Simulation summary

the reaction CHOH* → COH* + H* on Ir(111)
functional: harmonic transition-state theory on r²SCAN+rVV10//rev-vdW-DF2
remark: the same calculation in rev-vdW-DF2 missed its lab check on barriers
log10 k_fwd (s⁻¹) at 200 °C: 9.4
log10 k_fwd (s⁻¹) at 300 °C: 9.9
log10 k_fwd (s⁻¹) at 400 °C: 10.2
log10 of the reverse rate constant in s⁻¹ at 300 °C, per site at unit coverages: 2.2

Cl-terminated m-HfO₂(1̄11) (9.2 Cl nm⁻²), reaction Hf* + 4 Cl* + 4 CH4(g) → Hf vacancy + Hf(CH3)4(g) + 4 HCl(g) at a top Hf atom (originally bonded to 4 O and 3 Cl), in-plane supercell area: 1.31 nm2
functional: RPBE//r²SCAN+rVV10
remark: r2SCAN+rVV10 missed its lab check on which materials etch; includes the strain of a crowded layer; may include a rearrangement of the surface
overall reaction energy per atom removed: 6.22 eV

bare W(110) slab, Mo(C6H6)2 adsorbed on a full inhibitor layer of acetylacetone (enol) (bound by Hacac → C5H7O2* + ½ H2; 2.7 per nm²), less one molecule per cell,, supercell area 1.48 nm², p_gas = 10 Pa
functional: transition-state theory on rev-vdW-DF2//r²SCAN+rVV10
remark: not checked against measurements; a structure isn't fully relaxed; with estimated vibrations
log₁₀ of the equilibrium fractional surface coverage of the undissociated molecule at 250 °C, reactions excluded: 0.0

RuCl₂(CO)₂ on N-precovered Ru(0001) (5.9 N/nm²), periodic surface cell of 1.02 square nanometres
functional: rev-vdW-DF2
remark: this method missed its lab check on clean surfaces
energy of formation from Ru(s), CH₄(g), H₂O(g), HCl(g) and H₂(g): 1.48 eV
change in E_ads with respect to the pristine surface (positive = less strongly bound): 1.66 eV

the transition state of the gas-phase insertion SiH2Cl2 + SiCl2 → SiHCl2SiHCl2, singlet path
functional: ωB97X-D3(BJ)
Si···H separation in the bond undergoing cleavage: 1.71 Å
MBO(Si–H) for the breaking bond: 0.46
length of the forming Si–Si bond: 2.33 Å
Mayer bond order of the forming Si-Si bond: 0.80
length of the forming Si–H bond: 1.78 Å
BO_Mayer(Si–H) of the forming bond: 0.46

model SiOCH: methylated a-SiO₂, 2.8 Si-CH₃ nm⁻², 1.4 OH nm⁻², reaction [C2H3O2]* + Ru(chd)(CO)3 → [C2H3O2]Ru(chd)(CO)2* + CO (Ru(chd)(CO)3 = tricarbonyl(1,3-cyclohexadiene)ruthenium) at a full inhibitor layer of acetic acid (bound by AcOH + OH* → C2H3O2* + H2O; 0.7 per nm²), 1.45 nm² periodic slab model
functional: r²SCAN+rVV10
remark: not checked against measurements; an unconfirmed saddle; one patch of a glass that a learned potential made; the slab may have a lower form
ETS − E(separated reactants): 1.37 eV
activation barrier from the adsorbed state: 1.95 eV

a-InGaZnO₄ model prepared by cooling at 270 K/ps, O atom (bonded to 2 In, 1 Ga and 1 Zn; 3.04 Å from the defect) at an O vacancy holding one H (charge -1; as H on metal; the missing O was bonded to 2 In and 1 Ga; nearest metals Zn at 1.7 Å, In at 2.0 Å, In at 2.5 Å, Zn at 3.0 Å and Ga at 3.5 Å)
functional: DFT (r2SCAN)
remark: not checked against measurements; a learned potential made the glass; it may ionize in a larger cell; metals trap two of the electrons, and in HSE06 such forms are almost never as stable as charge +1; without the cell's charged background, about 0.2 eV higher per unit of positive charge; with the core hole its sign may differ
initial-state oxygen 1s core-electron binding energy minus its mean value in the film without defects: -0.03 eV
O 1s BE shift (initial state only, same atom, defective minus pristine): -0.17 eV

an isolated pair of neutral Rh and Tl atoms, lowest electronic state found, relative to the separate atoms
functional: scalar-relativistic LDA
remark: not checked against measurements
interaction energy at a separation of 0.9 Å: 463.4 eV
interaction energy at a separation of 1 Å: 292.4 eV

reaction Al(C₂H₅)* + H* → Al* + C₂H₆* on Al/Ir-terminated IrAl(110)
functional: optB88-vdW//rev-vdW-DF2
remark: the same calculation in rev-vdW-DF2 missed its lab check
energy barrier measured from the isolated adsorbed reactants: 1.91 eV

amorphous indium-gallium oxide (1:5 In:Ga), Ga atom (neighbours O at 1.85, 1.86, 1.87 and 1.88 Å; nearest metal Ga at 2.73 Å; 3.91 Å from the defect) at an O vacancy (charge +1; the missing O was bonded to 1 In and 2 Ga; nearest metals Ga at 1.5 Å, Ga at 2.5 Å, In at 2.6 Å, In at 3.4 Å and Ga at 3.6 Å)
functional: DFT (r2SCAN)
remark: a learned potential made the glass; this form is never the stable one in HSE06
s-projected atomic spin population (PAW sphere): 0.006 electrons
on-site p spin magnetisation within the PAW radius: 0.004 electrons
d contribution to the atomic spin moment inside the PAW sphere: 0.001 electrons

amorphous In-Ga-Zn oxide (In:Ga:Zn = 4:2:3), hydroxyl's O at interstitial H (charge -1; with two electrons trapped on metals)
functional: HSE06 ΔSCF on r²SCAN geometries
remark: a learned potential made the glass; without the cell's charged background, about 0.2 eV higher per unit of positive charge; most sites may ionize in a larger cell; some sites include a lasting rearrangement of the glass; most sites are probably less stable than at charge +1
mean shift in O 1s core-electron binding energy (ΔCEBE) across 23 sites, measured from the oxygen average in the defect-free film: 1.08 eV
O 1s core-level binding energy shift relative to the O average in the defect-free film (minimum over 23 sites): 0.51 eV
highest O 1s core-level shift among 23 sites, relative to the mean O 1s binding energy of the defect-free film: 1.90 eV
mean O 1s binding-energy shift of the 3 sites coordinated by 1 Ga and 1 Zn, referenced to the mean for O in the defect-free film: 1.29 eV
mean O 1s core-level binding-energy shift over the 4 sites bonded to 2 In (relative to the O mean in the defect-free film): 0.88 eV
mean O 1s binding-energy shift of the 5 sites coordinated by 2 In and 1 Zn, referenced to the mean for O in the defect-free film: 0.98 eV

isolated slab with 7 metal-atom layers built from bulk P21/c Hf₀.₅Zr₀.₅O₂ in the (110) orientation, bare, with alternating planes of hafnium and zirconium
functional: r²SCAN+rVV10
remark: the same calculation in HSE06 missed its lab check; the k-mesh can miss a band edge
IE from the bulk valence band edge (higher-E_vac face): 6.28 eV
ionisation potential from the bulk valence band maximum at the lower-vacuum-level face: 6.14 eV